Calculated properties

r2SCAN+rVV10 run on Hf28N29 (hafnium nitride) (#166) finished: mass per unit volume = 13.47 g/cm³, E_hull (compound itself excluded from the hull) = 32 meV atom⁻¹, energy of cohesion = 7.70 eV/atom, N(EF) = 0.13 per eV per atom
r2SCAN+rVV10 run on Ti4S5 (P63/mmc) finished: mass per unit volume = 4.00 g/cm³, E_hull (compound itself excluded from the hull) = 93 meV atom⁻¹, energy of cohesion = 5.48 eV/atom, N(EF) = 0.32 per eV per atom; vs experiment: density 3.93 g/cm³ (X-ray density, X-ray powder diffraction)
r2SCAN run on Ir2Ga2Ge (iridium gallium germanide) (#60) finished: mass per unit volume = 12.81 g/cm³, E_hull (compound itself excluded from the hull) = 12 meV atom⁻¹, energy of cohesion = 5.21 eV/atom, N(EF) = 0.07 per eV per atom
r2SCAN+rVV10 run on Cs3YRu4Si2P2 (#123) finished: formation energy from the elements = -0.7 eV/atom
r2SCAN+rVV10 run on MgBe12C5N2 (#166) finished: mass per unit volume = 2.64 g/cm³, E_hull (compound itself excluded from the hull) = 9 meV atom⁻¹, energy of cohesion = 5.36 eV/atom
r2SCAN run on MoSi2O7 (Cc) finished: calculated minimum vertical gap between the valence and conduction bands = 3.79 eV, calculated SOC-corrected band gap = 3.78 eV
r2SCAN run on Ba3InN3 (barium indium nitride) (#176) finished: net magnetic moment μ = 0.0 μB/atom
LDA run on Li8Hf7N12 (lithium hafnium nitride) (#12), (001) face finished: surface energy = 0.6 J/m^2
r2SCAN+rVV10 run on Mg10Al3O4(NH)2(CN2)8F (#160) finished: formation energy from the elements = -1.2 eV/atom
HSE06 run on Cs6Ta5NbBrF35 (#1) finished: calculated VBM–CBM gap = 4.6 eV
r2SCAN run on RhNb2O6 (P42/mnm), (100) surface finished: WF = 5.5 eV
r2SCAN run on YAgF4 (Cm) finished: net magnetic moment μ = 0.0 μB/atom